tetragonal Ni$_{4}$AuAl$_{3}$ (P4/mmm, No. 123), substitutional zinc on the aluminum site (Zn$_{\mathrm{Al}}$) (site 1 of 3), site fraction 1/12 / PET-OMat-S (machine-learned potential) / substitution energy: 0.8 eV
orthorhombic Ta$_{2}$SbO$_{7}$F (Cmmm, No. 65) / LDA / mean electron effective mass: 0.30 electron masses
tetragonal BaAgGa$_{3}$(100) surface (I4mm, No. 107), slab thickness = 4.5 Å / r2SCAN / mean distance to the nearest neighbour: 2.781 Å / distance between the film's outermost nuclei: 2.719 Å / shortest distance between two atoms: 2.558 Å
trigonal Pb$_{2}$CdSe$_{3}$(10$\bar{1}$0) surface (P$\bar{3}$m1, No. 164), slab thickness = 3.6 Å / r2SCAN+rVV10+SOC (remark: doubtful: it includes the strain energy of another functional's geometry) / surface energy: 0.5 J/m²
monoclinic TaPd$_{2}$Au$_{6}$(001) surface (C2/m, No. 12), slab thickness = 12.2 Å / PBEsol / work function: 5.0 eV
rhombohedral KN$_{3}$ (potassium azide) (R$\bar{3}$m, No. 166), (11$\bar{2}$0) facet, slab thickness = 4.1 Å / PBEsol / electron affinity: 1.1 eV
orthorhombic ZrSnS$_{3}$Se (Pmn2$_{1}$, No. 31), substitutional indium on the tin site (In$_{\mathrm{Sn}}$), site fraction 1/4 / r2SCAN+D3(BJ) / lattice constant a: 3.673 Å / lattice constant b: 6.559 Å / lattice constant c: 11.91 Å / mean distance from the doped site to its 6 nearest neighbours: 2.660 Å / change in volume per atom: -0.623 %
trigonal RuGa$_{2}$Al$_{6}$ (P31m, No. 157), neutral nitrogen in an interstitial position (N$_{\mathrm{i}}$), calculated in a cell of 27 atoms / vdW-DF-cx / density of states within about 0.4 eV of the Fermi level: 0.302 states/eV per atom
trigonal AgCu$_{4}$Al$_{3}$(11$\bar{2}$0) surface (P3m1, No. 156), slab thickness = 6.8 Å / HSE06 / work function: 4.3 eV
thortveitite (scandium disilicate) (C2/m, No. 12), substitutional germanium on the scandium site (Ge$_{\mathrm{Sc}}$), site fraction 1/6 / PBEsol / net spin moment of the cell: 0.999 μB / largest spin moment on one atom: 0.334 μB
Cu2TeBr6 (R-3), sheet, 1 layer / HISS / ionization potential: 7.2 eV
Ba$_{5}$Mg$_{4}$Ga, slab model of the (110) surface, ~9 Å thick ({110} of the parent cubic lattice), outermost Ga replaced by Sn / SG4 / work function: 2.5 eV